Within r²SCAN, IrPdSn4 (space group P4/mmm) is found to have a PDOS(E_F) of iridium 5d orbitals per eV per atom of Ir of 0.29, a PDOS(E_F) of palladium 4d orbitals per eV per atom of Pd of 0.16, a PDOS(E_F) of tin 5s orbitals per eV per atom of Sn of 0.083 and a PDOS(E_F) of tin 5p orbitals per eV per atom of Sn of 0.23.
CsPbCoCl₅ (space group No. 15) was studied in r²SCAN+U+rVV10, where its m_h* (∥ c) equals 0.76 m_0, its hole effective mass along b equals 5.2 m_0 and its effective mass of holes normal to the (100) plane equals 13 m_0.
Within r²SCAN, BaCrNiAs₂ (space group No. 119) is found to have an E_f of -0.78 eV atom⁻¹.
Within r²SCAN+rVV10, Pb3Se2S (space group Immm) is found to have a m*_DOS (electrons) of 0.41 m_0, a conduction band effective density of states N_c at 300 K of 6.6e+18 cm^-3, an energy separation to the next conduction band of 1.16 eV, a m_h* of 0.15 m_0, a DOS effective mass m*_DOS (holes) of 0.34 m_0 and a valence-band effective DOS at 300 K of 5e+18 cm^-3.